Calculations on TiSe3 in Cmcm, #63 (+2.4% biaxial strain in the (010) plane) with GFN1-xTB (tight binding) yield a density of states within about 0.2 eV of the Fermi level of 0.200 states/eV per atom, an energy relative to the unstrained cell of 8.151 meV/atom and a mean in-plane stress, positive in tension of 2.997 GPa.